First-principles data

compound  system  theory  remark  ⁶⁹Ga isotropic hyperfine coupling constant [MHz]  smallest-magnitude principal component of the ⁶⁹Ga HFC tensor [MHz]  ⁶⁹Ga hyperfine principal value (intermediate in magnitude) [MHz]  principal value of A(⁶⁹Ga) with the largest magnitude [MHz]
amorphous multicomponent oxide with In, Ga and Zn cations in a mole ratio of 1:2:1  Ga atom (neighbours O at 1.84, 1.85 and 1.87 Å; nearest metal Zn at 2.69 Å; 1.87 Å from the defect) with the most spin in its sphere at an O vacancy holding one H (charge 0; as H on metal; the missing O was bonded to 2 Ga and 1 Zn; nearest metals Zn at 1.7 Å, Ga at 1.9 Å, Ga at 1.9 Å, Ga at 3.1 Å and Zn at 3.3 Å)  LAK on r2SCAN geometries  not checked against measurements; a learned potential made the glass; it may ionize in a larger cell; the isotropic part lacks core polarization; this form is never the stable one in HSE06  2243  2177  2178  2374
low-density non-crystalline InGaZnO4 (mass density 5.53 g/cm³)  Ga atom (neighbours O at 1.84, 1.84 and 1.89 Å; H at 1.60 Å; nearest metal Ga at 3.07 Å; 1.6 Å from the defect) at an O vacancy holding one H (charge 0; as H on metal; the missing O was bonded to 1 In, 1 Ga and 1 Zn; nearest metals Ga at 1.7 Å, Zn at 2.2 Å, In at 2.3 Å, Ga at 2.8 Å and Ga at 3.3 Å)  LAK on r2SCAN geometries  not checked against measurements; a learned potential made the glass; it may ionize in a larger cell; the isotropic part lacks core polarization; this form is never the stable one in HSE06  302  289  289  330